{"compound": "the aqueous cleavage of the Si-C bond of Si(OH)2F-CH3 (a cluster model of a low-k organosilicate) by water (helped by NH3)", "system": "3 further explicit waters, etchant at 1 mol/L, associative path", "method": "ωB97M-V/C-PCM//B3LYP-D4", "remark": "this method missed its lab check", "Gibbs free energy of the reactant complex relative to the separated reactants at 25 °C [kJ mol⁻¹]": 19.2, "Gibbs energy of activation for TS1 measured from the separated reactants (Si-O formation and H transfer, 25 °C) [kJ mol⁻¹]": 59.9, "free energy ΔG of the reaction intermediate referenced to infinitely separated reactants (adduct, 25 °C) [kJ mol⁻¹]": 38.7, "free energy of the second transition state (Si–C bond breaking and hydrogen transfer) relative to the isolated reactants at 25 °C [kJ mol⁻¹]": 155.2, "Gibbs free energy change from the separated reactants to the product complex at 25 °C [kJ mol⁻¹]": -69.1}
{"compound": "the reaction CHCHCH* → CHCHC* + H* on Rh(100)", "method": "rev-vdW-DF2", "remark": "this method missed its lab check", "forward activation barrier from the adsorbed reactant [eV]": 0.86}
{"compound": "(OH + H)/Si0.5Ge0.5(100) (Si–OH and Ge–H on each dimer, alternate sides of the row)", "system": "C atom (in C8H25N4Zr; bonded to 3 H and N; one of 8 alike) of reacted Zr(NMe2)4 (turned into C8H25N4Zr (with H from the slab, on O)), coverage 0.82 per nm²", "method": "r²SCAN ΔSCF on r²SCAN+rVV10 geometries", "remark": "its lab check passed, but had no case like this; one random arrangement of the alloy; other products may be lower", "C 1s BE (vs. E_vac of the adsorbate-free surface, one-point calibration to experiment) [eV]": 290.33}
{"compound": "P21/c HfO2 with 3.12% of the cations replaced by Sr, charge-balanced by O vacancies at 1.56% site concentration", "system": "clamped to the polar phase's (001) plane at +2% biaxial strain, in its own lowest orientation, one quasi-random Hf31SrO63 cell", "method": "GGA-PBEsol", "remark": "not checked against measurements", "energy difference from the polar Pca2_1 film, E − E_film(Pca2_1) [meV per formula unit]": -76.5}
{"compound": "β-N4Si3", "system": "Cd replacing Si, charge -1, spin 1/2, about Cs symmetry, nucleus: N with 3 Si at 1.74 to 1.77 Å, 2.87 Å from the atom with the most spin, mean of 2 alike", "method": "r²SCAN on HSE06 geometries", "remark": "in a test radical the isotropic part was over 25% off the all-electron value", "isotropic ¹⁴N hfcc [MHz]": 5.83, "nitrogen-14 anisotropic hyperfine parameter (A∥ − a)/2 [MHz]": 4.17}
{"compound": "free-standing 2H-MoTe2 monolayer with an adsorbed Li atom", "method": "dielectric-dependent range-separated hybrid r²SCAN", "remark": "a charge is only barely stable", "lowest accessible stable charge state q [e]": -1}
{"compound": "the gas-phase dissociative ionization e⁻ + W(vtms)(CO)4 → W(vtms)(CO)3 + CO⁺ + 2 e⁻", "system": "vtms: vinyltrimethylsilane", "method": "ωB97M-V//ωB97X-D3(BJ)", "remark": "not checked against measurements", "thermodynamic energy threshold E_thr at 0 K [eV]": 15.67}
{"compound": "pristine p(2×2)-reconstructed Ge(100) with buckled dimers", "system": "N atom (bonded to 2 C and Si, and to Ge of the surface; one of 2 alike) of intact adsorbed SiH(NMe2)3, coverage 0.78 per nm²", "method": "r²SCAN on r²SCAN+rVV10 geometries", "Bader effective charge of nitrogen in the ground state [e]": -1.49, "QTAIM charge of N in the presence of the core hole, including the hole's charge [e]": -1.33, "change in adsorbate Bader electron population from the ground state to the core-hole state (overestimates electron transfer)": 0.29, "initial-state ΔBE(N 1s) range across like atoms (max − min) [eV]": 0.08}